With DFT-PBEsol, we obtain for monoclinic ZrCrCN [#8] a magnetization M of 0.00 μB/atom.